First-principles data

Crystal & Symmetry & Case & Theory & Remark & Result & lab value \\
\hline
Ba2Cl5 & Ibam & - & HSE06 hybrid DFT & - & volume 28.5 Å3/atom & - \\
intermetallic WTaAl$_{10}$ & No. 149 & - & r2SCAN meta-GGA & - & phonon-limited basal-plane resistivity at 300 K 13.90 uOhm cm; ρ$_{ph}$(300 K) along c 23.80 uOhm cm; electron-phonon coupling strength λ 0.177; electronic mean free path ℓ at 300 K 18.38 nm & - \\
intermetallic ScPt$_2$Ga & No. 123 & - & r2SCAN meta-GGA & - & density of electronic states g(E) within roughly 0.2 eV on either side of the Fermi level 0.324 states/eV per atom; mean Fermi velocity ⟨v$_F$⟩ 7.276 10⁵ m/s; unscreened plasma energy averaged over polarisation directions 5.576 eV; ab-plane unscreened plasma frequency 6.758 eV; free-carrier plasma energy in the c direction 1.393 eV; mean ρ$_0$ × λ over crystal directions 12.72 10⁻¹⁶ Ω m² & - \\
SrSn$_4$Se$_5$ (strontium tin selenide) & No. 71 & -1% uniaxial strain along [010] & PET-OMAD-S (machine-learned potential) & - & wavenumber of the lowest-lying optical phonon at the Brillouin zone centre (negative if imaginary) 29.49 1/cm & - \\
ordered BaAs$_{0.5}$P$_{3.5}$ & No. 1 & - & PET-OMAD-S (machine-learned potential) & - & Voigt–Reuss–Hill shear modulus 15.43 GPa; Hill-averaged Young's modulus 38.73 GPa; Poisson's ratio (Voigt–Reuss–Hill average) 0.255; polycrystalline longitudinal elastic wave velocity v$_l$ 3.530 km/s; transverse elastic wave velocity in the polycrystal 2.025 km/s; Θ$_D$ (elastic) 229.1 K & - \\
magnesium telluride & No. 160 & at 1.5 GPa & LC-ωPBE & - & calculated direct band gap 8.047 eV & MgTe (zincblende, F-43m) at ambient pressure: band gap = 3.4 eV (direct, low temperature) \\
intermetallic Mg$_2$Pd$_2$Al & No. 71 & - & optB88-vdW & - & volume 17.9 Å3/atom & - \\
magnesium carbodiimide & No. 122 & - & r2SCAN meta-GGA & - & volume 13.8 Å3/atom & - \\
intermetallic SrYCd$_4$ & No. 119 & - & GGA-PBEsol & - & formation energy per atom -0.20 eV per atom & - \\
Co3MoN4 & Pmn21 & - & HISS & doubtful: it relaxed to a cell whose proportions differ from the given one's by over 8% & volume 9.8 Å3/atom & - \\
ZrMn$_2$O$_6$ (zirconium manganese oxide) & No. 162 & at 7.5 GPa & HSE06 hybrid DFT & not the ground state & cell length a 4.797 Å; unit-cell edge length c 4.495 Å; crystallographic density D$_x$ 5.506 g/cm³; average nearest-neighbour interatomic distance 1.886 Å; distance from manganese to the closest atom in its first coordination shell 1.861 Å; maximum first-shell bond length around manganese 1.861 Å & - \\
CaTlSbBr$_2$Cl$_4$ & No. 5 & +3% uniaxial strain along [001] & GGA-PBEsol & - & elastic strain energy 0.802 meV/atom; longitudinal stress in uniaxial tension (+) or compression (−) 0.258 GPa & - \\